With DFT-r2SCAN, we obtain for a (101)-oriented Pt7VCa2P3 surface in I-4m2 a surface energy σ of 1.45 J m-2.
With DFT-r2SCAN, we obtain for a (031)-oriented Ti3Hf2Ge4 surface in Pnma a surface energy σ of 1.96 J m-2.
With DFT-r2SCAN, we obtain for a (100)-oriented Ag2KSbS4 surface in I-42m a surface energy σ of 0.20 J m-2.
With DFT-r2SCAN, we obtain for a (331)-oriented Pd3TlO4 surface in Fm-3m (remark: may be polar) a surface energy σ of 1.32 J m-2.
Calculations on a (31-1)-oriented WIn7Mg8F40 surface in C2 with DFT-r2SCAN (remark: may be polar) yield a surface energy σ of 0.56 J m-2.
Calculations on a (101)-oriented YLiI4 surface in P2/m with r²SCAN+D4 yield a surface energy σ of 0.14 J m-2.
With DFT-r2SCAN, we obtain for a (110)-oriented Ag2SiP2 surface in I-42d a surface energy σ of 0.72 J m-2.
Calculations on a (201)-oriented BeCoTa4 surface in P4/mcc (spin-restricted) with DFT-r2SCAN yield a surface energy σ of 3.02 J m-2.
Calculations on a (010)-oriented Au5Pd6Nb surface in Cmmm with RPBE yield a surface energy σ of 0.86 J m-2.
Calculations on a (201)-oriented In8Ba8O19 surface in Cm with DFT-r2SCAN (remark: may be polar) yield a surface energy σ of 0.94 J m-2.
Calculations on a (130)-oriented Bi2TeO6 surface in Cmce with DFT-r2SCAN yield a surface energy σ of 0.97 J m-2.
Calculations on a (11-2)-oriented Zr5YN4 surface in C2/m with DFT-r2SCAN yield a surface energy σ of 1.54 J m-2.
Calculations on a (101)-oriented GaNi2Y surface in Pnma (spin-restricted) with r²SCAN+rVV10 yield a surface energy σ of 1.58 J m-2.
Calculations on the (20-1) surface of Ni3Ge4 in C2/m (no spin) with DFT-r2SCAN yield a surface energy σ of 1.22 J m-2.
Calculations on a (01-15)-oriented beta-Al3Dy surface with DFT-r2SCAN yield a surface energy σ of 1.33 J m-2.
With DFT-r2SCAN, we obtain for a (112)-oriented Zn5PtZr surface in P4/mmm a surface energy σ of 1.42 J m-2.
Calculations on a (311)-oriented BiCdNi surface in F-43m (spin-restricted) with RPBE yield a surface energy σ of 0.50 J m-2.
With DFT-r2SCAN, we obtain for a (10-11)-oriented Sn3Au8 surface in R-3c (remark: perhaps lowered by a distortion) a surface energy σ of 0.41 J m-2.
Calculations on a (10-17)-oriented HfYN2 surface in R-3m with DFT-r2SCAN yield a surface energy σ of 1.83 J m-2.
With DFT-r2SCAN, we obtain for a (109)-oriented Ni4Fe5 surface in I4/mmm a surface energy σ of 2.33 J m-2.
With r²SCAN+U, we obtain for a (10-2)-oriented Magnéli phase V5O9 surface a surface energy σ of 0.83 J m-2.
Calculations on a (211)-oriented AlLiSe2 surface in I-42d with r²SCAN+rVV10 yield a surface energy σ of 0.75 J m-2.
Calculations on a (021)-oriented GaSc7La8O24 surface in P-1 with DFT-r2SCAN yield a surface energy σ of 1.24 J m-2.
Calculations on a (231)-oriented V3Ta2Si3 surface in Ibam with DFT-r2SCAN yield a surface energy σ of 2.60 J m-2.